Simulation summary

r²SCAN predicts that monoclinic Y₂InCu₃O₆ in C2/m, no. 12 (8 GPa) has a theoretical minimum direct energy gap of 2.369 eV. GW (G₀W₀@r2SCAN) gives trigonal Sc₂InN₃ in P-3m1, no. 164 (-2.4% (0001) biaxial strain) a theoretical minimum direct energy gap of 3.154 eV.